DFT results

Crystal; Symmetry; Case; Method; Remark; Result
4H-SiC; P63mc; N on C's site next to a vacancy of Si, in its lowest form at each charge; r2SCAN meta-GGA; not checked against measurements; "relaxation volume in charge state -1 with the Fermi level at the valence band maximum 0.1 Å3; relaxation volume in charge state -1 with the Fermi level at the conduction band minimum -0.3 Å3; biaxial strain coefficient of the formation energy ((001) plane, tensile strain positive) in charge state -1, Fermi energy at the valence-band maximum -3 meV/%; dE_f/dε for uniaxial stress ∥ [100] (ε > 0 in tension, q = -1, E_F = E_VBM, min. over orientations) -25 meV/%; maximum strain derivative of the defect formation energy over orientations, uniaxial tension along [100], charge state -1, Fermi level at the VBM 46 meV/%"
InGaZnO₄; P2/m, No. 10; Ga on the Zn site (GaZn), ordered cation arrangement, most stable geometry at each charge q; r2SCAN meta-GGA; not checked against measurements; "relaxation volume in charge state +1 with the Fermi level at the valence band maximum 0.6 Å3; relaxation volume in charge state +1 with the Fermi level at the conduction band minimum 3.8 Å3; biaxial strain coefficient of the formation energy ((001) plane, tensile strain positive) in charge state +1, Fermi energy at the valence-band maximum 84 meV/%; dE_f/dε (uniaxial stress ∥ [100], tensile ε > 0, q = +1, E_F = E_VBM) 23 meV/%"
wurtzite GaN; P63mc; interstitial Mo, in its lowest form at each charge; r2SCAN meta-GGA; not checked against measurements; "relaxation volume in charge state +3 with the Fermi level at the valence band maximum 20.0 Å3; relaxation volume in charge state +3 with the Fermi level at the conduction band minimum 37.2 Å3; biaxial strain coefficient of the formation energy ((001) plane, tensile strain positive) in charge state +3, Fermi energy at the valence-band maximum -498 meV/%; dE_f/dε for uniaxial stress ∥ [100] (ε > 0 in tension, q = +3, E_F = E_VBM, min. over orientations) -177 meV/%; maximum strain derivative of the defect formation energy over orientations, uniaxial tension along [100], charge state +3, Fermi level at the VBM -164 meV/%"
beta-Ga₂O₃; -; pair made of a C-for-O substitution and a Mg-for-Ga substitution (CO–MgGa), global-minimum configuration found for each charge state; HSE06 hybrid DFT; not checked against measurements; relaxation volume ΔV_rel of the 0 charge state 6.2 Å3
Si; -; Mo at a substitutional site (MoSi), global-minimum configuration found for each charge state; HSE06 hybrid DFT; -; "relaxation volume in charge state -1 with the Fermi level at the valence band maximum 4.4 Å3; relaxation volume in charge state -1 with the Fermi level at the conduction band minimum 7.2 Å3; (dE_f/dε_∥)_min over orientations, (001) biaxial strain, tension positive, q = -1, E_F = E_VBM -46 meV/%; upper bound over defect orientations of the formation energy change per unit tensile biaxial strain in the (001) plane, charge -1, Fermi level at VBM -9 meV/%; dE_f/dε for uniaxial stress ∥ [110] (ε > 0 in tension, q = -1, E_F = E_VBM, min. over orientations) -21 meV/%; maximum strain derivative of the defect formation energy over orientations, uniaxial tension along [110], charge state -1, Fermi level at the VBM -4 meV/%"
RuSi; Pm3̄m, No. 221; Cu-for-Ru substitution (CuRu); r2SCAN meta-GGA; -; "defect relaxation volume (216-site supercell) -0.2 Å3; separation between the defect atom and its nearest Si neighbour 2.50 Å; net atomic charge of the Cu defect atom from Bader analysis -0.03 e"
β-Si₃N₄; -; N-site vacancy (VN), global-minimum configuration found for each charge state; DD-r2SCAN; not checked against measurements; "relaxation volume in charge state +1 with the Fermi level at the valence band maximum -2.7 Å3; relaxation volume in charge state +1 with the Fermi level at the conduction band minimum -0.5 Å3; biaxial strain coefficient of the formation energy ((001) plane, tensile strain positive) in charge state +1, Fermi energy at the valence-band maximum 85 meV/%; dE_f/dε (uniaxial stress ∥ [100], tensile ε > 0, q = +1, E_F = E_VBM) 24 meV/%"
RuAl; Pm3̄m, No. 221; F trapped at a vacancy of Ru, F with 2 Al and 2 Ru neighbors; r2SCAN meta-GGA; rough, from a coarse k-mesh; defect relaxation volume 2.9 Å3
wurtzite AlN; P63mc; interstitial Ni, in the lowest form on its migration path; HSE06 hybrid DFT; not checked against measurements; "relaxation volume in charge state +2 with the Fermi level at the valence band maximum 7.8 Å3; relaxation volume in charge state +2 with the Fermi level at the conduction band minimum 21.8 Å3"
rock-salt TiN; Fm-3m; Pd on Ti's site next to a vacancy of Ti, in the lowest form on its migration path; RPBE; "a rival form or path lies close; not checked against measurements"; defect relaxation volume 3.4 Å3
HfO2; Pca21; Mg on Hf's site, in its lowest form at each charge; DD-r2SCAN; not checked against measurements; "relaxation volume in charge state -2 with the Fermi level at the valence band maximum 2.5 Å3; relaxation volume in charge state -2 with the Fermi level at the conduction band minimum -1.1 Å3; biaxial strain coefficient of the formation energy ((001) plane, tensile strain positive) in charge state -2, Fermi energy at the valence-band maximum -25 meV/%; dE_f/dε (uniaxial stress ∥ [100], tensile ε > 0, q = -2, E_F = E_VBM) 28 meV/%"
bixbyite In2O3; Ia-3; Ni on In's site, in its lowest form at each charge; DD-r2SCAN; not checked against measurements; "relaxation volume in charge state +1 with the Fermi level at the valence band maximum -12.5 Å3; relaxation volume in charge state +1 with the Fermi level at the conduction band minimum -6.8 Å3; biaxial strain coefficient of the formation energy ((001) plane, tensile strain positive) in charge state +1, Fermi energy at the valence-band maximum 144 meV/%; dE_f/dε for uniaxial stress ∥ [110] (ε > 0 in tension, q = +1, E_F = E_VBM, min. over orientations) 32 meV/%; maximum strain derivative of the defect formation energy over orientations, uniaxial tension along [110], charge state +1, Fermi level at the VBM 68 meV/%"
Ag; -; Zr at a substitutional site (ZrAg); RPBE; the same calculation in PBEsol missed its lab check; "defect relaxation volume 3.3 Å3; rate of change of formation energy with (111) in-plane biaxial tensile strain -18 meV/%; strain coefficient of the formation energy for uniaxial stress along [100], tension positive -2 meV/%"
IrSi; Pnma; Ir on Si's site; r2SCAN meta-GGA; "the crystal distorts easily, so it may depend on the cell; may depend on the cell's size"; "defect relaxation volume (192-site supercell) 2.6 Å3; separation between the defect atom and its nearest Ir neighbour 2.56 Å; off-center displacement of the Ir defect atom 0.23 Å; net atomic charge of the Ir defect atom from Bader analysis -0.25 e"
alpha-Al2O3; R-3c; vacancy of O, in its lowest form at each charge; DD-r2SCAN; not checked against measurements; "relaxation volume in charge state +1 with the Fermi level at the valence band maximum 0.7 Å3; relaxation volume in charge state +1 with the Fermi level at the conduction band minimum 8.7 Å3"
ZnO; -; oxygen divacancy (VO–VO), global-minimum configuration found for each charge state; HSE06 hybrid DFT; not checked against measurements; "relaxation volume in charge state +2 with the Fermi level at the valence band maximum 6.7 Å3; relaxation volume in charge state +2 with the Fermi level at the conduction band minimum 11.9 Å3; biaxial strain coefficient of the formation energy ((001) plane, tensile strain positive) in charge state +2, Fermi energy at the valence-band maximum -114 meV/%; dE_f/dε for uniaxial stress ∥ [100] (ε > 0 in tension, q = +2, E_F = E_VBM, min. over orientations) -47 meV/%; maximum strain derivative of the defect formation energy over orientations, uniaxial tension along [100], charge state +2, Fermi level at the VBM -12 meV/%"
alpha-quartz SiO₂; P3₂21, No. 154; Ga interstitial (Gaᵢ), ground-state configuration along the migration path; DFT (PBEsol); not checked against measurements; "relaxation volume in charge state +1 with the Fermi level at the valence band maximum 29.5 Å3; relaxation volume in charge state +1 with the Fermi level at the conduction band minimum 42.1 Å3"
ordered Hf₀.₅Zr₀.₅O₂; Pc, No. 7; pair made of a W-for-Hf substitution and a Zr-site vacancy (WHf–VZr), ordered alloy, ground-state structure in each charge state; DD-r2SCAN; not checked against measurements; "relaxation volume in charge state -3 with the Fermi level at the valence band maximum 5.4 Å3; relaxation volume in charge state -3 with the Fermi level at the conduction band minimum -1.1 Å3"
Ge; -; Sn at a substitutional site (SnGe), global-minimum configuration found for each charge state; r2SCAN meta-GGA; -; "relaxation volume ΔV_rel of the 0 charge state 11.0 Å3; slope of the defect formation energy versus biaxial strain in the (001) plane (tensile positive) for charge state 0 -64 meV/%; strain derivative of the defect formation energy under uniaxial tension along [110], charge state 0 -32 meV/%"
diamond (C); -; Tc at a substitutional site (TcC), global-minimum configuration found for each charge state; r2SCAN meta-GGA; -; "relaxation volume ΔV_rel of the 0 charge state 13.4 Å3; lowest (most negative or least positive) strain derivative of the formation energy among defect orientations, (001) biaxial tension, q = 0 -700 meV/%; largest (most positive or least negative) strain derivative of the formation energy among defect orientations, (001) biaxial tension, q = 0 -625 meV/%; lowest slope of formation energy vs. tensile strain among defect orientations, uniaxial stress along [110], charge 0 -345 meV/%; rate of change of the formation energy with uniaxial-stress tensile strain along [110], q = 0, highest value over orientations -309 meV/%"
Ru; P63/mmc; interstitial O; r2SCAN meta-GGA; -; "defect relaxation volume (216-site supercell) 11.6 Å3; separation between the defect atom and its nearest Ru neighbour 1.88 Å; net atomic charge of the O defect atom from Bader analysis -0.98 e"